Simulation summary

amorphous InGaZnO4 with a low mass density of 5.53 g cm⁻³, In atom (neighbours O at 2.06, 2.15, 2.20, 2.22, 2.23 and 2.23 Å; nearest metal Zn at 3.07 Å; 5.24 Å from the defect) at an O vacancy holding one H (charge 0; as H on metal; the missing O was bonded to 2 In and 1 Zn; nearest metals Zn at 1.9 Å, In at 2.2 Å, In at 2.2 Å, In at 3.2 Å and Zn at 3.2 Å) by r2SCAN (remark: a learned potential made the glass; it may ionize in a larger cell; this form is never the stable one in HSE06) → Ns↑ − Ns↓ in the atom's PAW sphere 0.002 electrons, p component of the local spin magnetization in the PAW sphere 0.000 electrons, on-site d spin population (PAW sphere) 0.001 electrons
Cl on O's site in amorphous In-Ga oxide (In:Ga = 3:1), at an O site originally bonded to Ga at 1.89 Å, Ga at 1.98 Å, In at 2.15 Å, In at 2.45 Å by DD-PBE0 (remark: a learned potential made the glass; not checked against measurements; one site in one model; the ion has left its site, so it's more like an interstitial near a neutral vacancy; includes a lasting rearrangement of the glass) → (-/+) thermodynamic transition level below the conduction band edge -1.29 eV
SiO2 on (001) silicon (model 2), Si atom (bonded to 3 O at 1.62 Å and 1 Si at 2.44 Å; 1.1 Å from the defect's centre; 2.3 Å into the amorphous SiO2 from the interface) at an O vacancy (charge 0; 1.4 Å into the amorphous SiO2 from the interface) in a stack by PBEsol ΔSCF on HSE06 geometries (remark: atoms' shifts narrowly missed their lab check; one small model of the interface; the frozen core made Si's shifts 12% too large in test molecules; includes this model's interface dipole) → ΔEB(Si 2p) referenced to the mean EB inside the Si without the defect 2.71 eV, silicon 2p chemical shift excluding final-state screening, referred to the average photoemission line inside the Si without the defect 1.35 eV, screening contribution to the Si 2p binding-energy shift with respect to the average inside the silicon without the defect 1.36 eV
amorphous In-Ga-Zn-O (In:Ga:Zn = 2:2:1), O atom (of a hydroxyl; neighbours In at 2.17 Å (which has 6 O), In at 2.24 Å (6 O), In at 2.28 Å (6 O); H at 0.988 Å; 0.99 Å from the defect) at interstitial H (charge +1; as a hydroxyl; nearest metals In at 2.3 Å, Ga at 2.6 Å, In at 2.6 Å, In at 2.7 Å and Ga at 2.9 Å), 1 eV broadening applied, energy calibrant: measured ZnO peak by r2SCAN with a full core hole (remark: such values missed their lab check; a learned potential made the glass) → photon energy at which the O K-edge absorption cross section first reaches 0.25 Mb 533.27 eV, O K-edge XAS centroid (528–548 eV) 539.34 eV, location of the 1st of 2 maxima in the O K-edge absorption cross-section 535.1 eV, energy position of oxygen K-edge XANES peak 2 of 2 539.6 eV
amorphous In-Ga-Zn-O (In:Ga:Zn = 5:1:6), Zn atom (bonded to 5 O; to 4 O without the defect; 3.67 Å from the defect) at an O vacancy (charge 0; the missing O was bonded to 4 In; nearest metals In at 1.5 Å, In at 2.1 Å, In at 2.2 Å, In at 2.6 Å and Zn at 3.7 Å) by r2SCAN (remark: not checked against measurements; a learned potential made the glass; with the core hole its sign may differ) → ΔEB(Zn 1s, initial state) with respect to the pristine-film Zn average -0.01 eV, Zn 1s binding energy shift in the initial-state approximation, relative to the same atom without the defect -0.09 eV
SiCl4 on amorphous Si2N2O with NH2, OH and NH surface densities of 1.7, 3.4 and 3.4 nm⁻², molecular adsorption, coverage 0.85 nm⁻² by ωB97M-V//r2SCAN+rVV10 (remark: not checked against measurements; one small patch, and a learned potential made the glass; the surface is metastable, as it has a lower form) → adsorption energy E_ads (negative = exothermic) -0.50 eV
bixbyite In2O3, nickel replacing indium (NiIn), Q = -1, S = 1, In site, CN 6, avg. d(In–O) = 2.18 Å, ~S6 by DD-PBE0 on HSE06 geometries → integrated spin density summed over all In sites 0.01 electrons, integrated spin density summed over all Ni sites 1.75 electrons, integrated spin density summed over all O sites 0.24 electrons
monolayer of MoS2, then modified (added O: 0.7 per nm²), recoil ejection of SO from the surface, SO launched as a whole along the outward normal, its S having 3 bonds to surface Mo and lying 1.47 Å below the outermost atom, 1.40 nm² surface cell, T = 0 K by r2SCAN molecular dynamics (remark: not checked against measurements) → estimated asymptotic outward kinetic energy of SO for an initial recoil energy of 4.398 eV 0.11 eV, estimated asymptotic outward kinetic energy of SO for an initial recoil energy of 4.549 eV 0.50 eV, estimated asymptotic outward kinetic energy of SO for an initial recoil energy of 4.706 eV 0.73 eV, estimated asymptotic outward kinetic energy of SO for an initial recoil energy of 5.386 eV 1.53 eV